Simulation summary

CF3C(O)CC(CF3)O* fragmentation step giving CC(CF3)O* + CF3CO* on an Ir(111) slab | r²SCAN+rVV10//rev-vdW-DF2 (remark: the same calculation in rev-vdW-DF2 missed its lab check) | activation barrier from the adsorbed reactant: 0.56 eV